Crystal & Space group & Method & Result \\
\hline
Hg2TaF6 & Cmmm, orthorhombic & r2SCAN+rVV10 & 5d orbital population per Hg atom (occupied states) 10; EF-referenced center of mass of the occupied Hg 5d partial DOS -5.87 eV; 5d orbital population per Ta atom (occupied states) 2.0; EF-referenced center of mass of the occupied Ta 5d partial DOS -6.69 eV; 2p orbital population per F atom (occupied states) 5.5; EF-referenced center of mass of the occupied F 2p partial DOS -5.20 eV \\
Mg2Rh3Al5 & C2/c, monoclinic & r2SCAN meta-GGA & 4d orbital population per Rh atom (occupied states) 8.6; EF-referenced center of mass of the occupied Rh 4d partial DOS -3.08 eV; 3p orbital population per Al atom (occupied states) 2.3; EF-referenced center of mass of the occupied Al 3p partial DOS -3.94 eV \\
Ni4B2S6O25 & P-3, trigonal & r2SCAN+U & 2p orbital population per O atom (occupied states) 4.9; VBM-referenced center of mass of the occupied O 2p partial DOS -3.39 eV \\
Fe2RuIr6 & P-1 & r2SCAN meta-GGA & 3d orbital population per Fe atom (occupied states) 6.6; EF-referenced center of mass of the occupied Fe 3d partial DOS -3.30 eV; 4d orbital population per Ru atom (occupied states) 7.3; EF-referenced center of mass of the occupied Ru 4d partial DOS -3.18 eV; 5d orbital population per Ir atom (occupied states) 7.9; EF-referenced center of mass of the occupied Ir 5d partial DOS -3.89 eV \\
C20H14Cl2 & P21/c, monoclinic & r2SCAN+rVV10 & 2p orbital population per C atom (occupied states) 3.1; 1s orbital population per H atom (occupied states) 0.7; VBM-referenced center of mass of the occupied H 1s partial DOS -5.84 eV; 3p orbital population per Cl atom (occupied states) 5.1; VBM-referenced center of mass of the occupied Cl 3p partial DOS -3.89 eV \\
Sr2In3Ga5 & P-4m2 & r2SCAN meta-GGA & 5s orbital population per In atom (occupied states) 1.1; EF-referenced center of mass of the occupied In 5s partial DOS -6.14 eV; 5p orbital population per In atom (occupied states) 2.3; EF-referenced center of mass of the occupied In 5p partial DOS -3.24 eV; 4s orbital population per Ga atom (occupied states) 1.1; EF-referenced center of mass of the occupied Ga 4s partial DOS -6.42 eV \\
Cs3Tm2BiSe6 & C2/m, monoclinic & r2SCAN+rVV10 & 5p orbital population per Cs atom (occupied states) 6.0; VBM-referenced center of mass of the occupied Cs 5p partial DOS -8.34 eV; 5d orbital population per Tm atom (occupied states) 1.8; 6s orbital population per Bi atom (occupied states) 2.0; VBM-referenced center of mass of the occupied Bi 6s partial DOS -9.68 eV; 6p orbital population per Bi atom (occupied states) 2.2 \\
Ba5Sn4 & C2/m, monoclinic & r2SCAN meta-GGA & 5p orbital population per Ba atom (occupied states) 6.0; EF-referenced center of mass of the occupied Ba 5p partial DOS -14.40 eV; 5s orbital population per Sn atom (occupied states) 1.6; EF-referenced center of mass of the occupied Sn 5s partial DOS -6.96 eV; 5p orbital population per Sn atom (occupied states) 3.8; EF-referenced center of mass of the occupied Sn 5p partial DOS -1.62 eV \\